DFT results

formula	space group	method	remark	ΔE_f [eV atom⁻¹]
Rh8HfAl3	P3m1, #156	r2SCAN+rVV10+SOC	-	-0.31
Sn2TiHfS8	P3m1, #156	mBEEF	doubtful: it includes the strain energy of another functional's geometry	-0.97
AlScCdSe2Te2	C2, #5	r2SCAN	-	-0.96
Pt2RhMo5	P3m1, #156	MACE-MPA-0 (machine-learned potential)	-	0.05
SrHF	P4/nmm, #129	GAM	-	-2.12
Sc4GaC2Pb	P-6m2	PET-OMAD-S (machine-learned potential)	-	-0.60
BiMgSeS	R3m, #160	PET-OMat-S (machine-learned potential)	-	-0.61
Cu4SrCS	P-6m2	PBEsol	-	0.47